K2OsO3 in Immm, (001) surface by r2SCAN+rVV10 -> ionization potential (IP) 2.34 eV
ErGaS3 (010) in No. 40 by r2SCAN+rVV10 (remark: 4f levels left out) -> ionization potential (IP) 7.10 eV
Eu2Te4O11 in C2/c, (001) surface by r²SCAN -> ionization potential (IP) 5.64 eV
Na2HfO3 in C2/m, (10-1) surface by r2SCAN+rVV10 -> ionization potential (IP) 5.22 eV
Sr4SiP4 in P-43n, (110) surface by r2SCAN+rVV10 -> ionization potential (IP) 2.96 eV
CdS2 (001) in No. 61 by r2SCAN+rVV10 -> ionization potential (IP) 5.28 eV
pyrochlore In2Ge2O7 (211) by r2SCAN+rVV10 -> ionization potential (IP) 6.14 eV
KNi2TiO3(AsO4) in No. 148, (0001) facet by r2SCAN+U -> ionization potential (IP) 4.62 eV